Simulation summary

DFT-LDA gives CoCr7Mo2Sc2 in Pm, No. 6 (far pair) an electronic DOS in a window of about ±0.4 eV centered on the Fermi energy of 1.079 states/eV per atom.
HSE gives neutral Al on the Au site (next to 2 Al and 10 Au) in AlAu5 in P-62m, No. 189 (36-atom cell) an electronic DOS in a window of about ±0.4 eV centered on the Fermi energy of 0.250 states/eV per atom.
vdW-DF2 gives a neutral B interstitial defect in SnGa3Zn4La2 in P-4m2, No. 115 (30-atom cell) an electronic DOS in a window of about ±0.4 eV centered on the Fermi energy of 0.373 states/eV per atom.
HSE predicts that neutral interstitial Y in Chevrel-phase Mo6YSe8 (30-atom cell) has an electronic DOS in a window of about ±0.4 eV centered on the Fermi energy of 0.150 states/eV per atom.
GGA-PBEsol predicts that Ge substituting for Si in WRu3Si2 in P4/mmm (25% Ge) has an electronic DOS in a window of about ±0.4 eV centered on the Fermi energy of 0.451 states/eV per atom.
DFT-LDA predicts that a Li atom occupying a Pd lattice site (site 1 of 2) in Pd4PtFe5 in P4/mmm, No. 123 (12.5% Li) has an electronic DOS in a window of about ±0.4 eV centered on the Fermi energy of 0.877 states/eV per atom, a DOS spin polarization near E_F of -47.64 %, a M_tot per cell of 30.7 μB and a maximum local spin moment of 2.777 μB.
HSE predicts that an Al atom occupying a Ge lattice site in CuAuSrGe2 in I-4m2, No. 119 (1 in 10) has an electronic DOS in a window of about ±0.4 eV centered on the Fermi energy of 0.277 states/eV per atom.
optPBE-vdW gives a neutral Bi vacancy (site 2 of 5) in Bi10Te3 in R-3m (52-atom cell) an electronic DOS in a window of about ±0.4 eV centered on the Fermi energy of 0.276 states/eV per atom.
HISS predicts that a Hf atom occupying a Zr lattice site (site 1 of 2) in Ti2WZr2C5 in R3m, No. 160 (1 in 8) has an electronic DOS in a window of about ±0.4 eV centered on the Fermi energy of 0.161 states/eV per atom.
GGA-PBEsol gives Tb2PtAl6Si4 in R-3m an electronic DOS in a window of about ±0.4 eV centered on the Fermi energy of 1.140 states/eV per atom, a DOS spin polarization near E_F of -76.88 % and a maximum local spin moment of 5.812 μB.
HSE gives neutral interstitial La in Pt2YLa2 in P4/mbm, No. 127 (30-atom cell) an electronic DOS in a window of about ±0.4 eV centered on the Fermi energy of 0.705 states/eV per atom.
HISS predicts that a neutral V-on-Ta antisite in V2NbTa2C5 in R-3m (40-atom cell) (remark: doubtful: the cells may differ in a second way, such as a distortion that only some of them made, so their differences needn't come from the stated change) has an electronic DOS in a window of about ±0.4 eV centered on the Fermi energy of 0.291 states/eV per atom.
r²SCAN+D3(BJ)-ATM+SOC predicts that a neutral Ca vacancy in Ca2RhAl3 in P63/mmc (36-atom cell) has an electronic DOS in a window of about ±0.4 eV centered on the Fermi energy of 0.487 states/eV per atom.
SCAN+rVV10 gives Pd5AgPt2Mg4 in C2/m, No. 12 an electronic DOS in a window of about ±0.4 eV centered on the Fermi energy of 0.435 states/eV per atom.
HSE12s gives a Fe atom occupying a Cu lattice site in Cu4ZrYSi4 in P4/mmm, No. 123 (12.5% Fe) an electronic DOS in a window of about ±0.4 eV centered on the Fermi energy of 0.200 states/eV per atom, a DOS spin polarization near E_F of -13.78 % and a maximum local spin moment of 2.572 μB.
vdW-DF-cx predicts that neutral interstitial C in ZrHfCSb in P-3m1, No. 164 (32-atom cell) has an electronic DOS in a window of about ±0.4 eV centered on the Fermi energy of 0.440 states/eV per atom.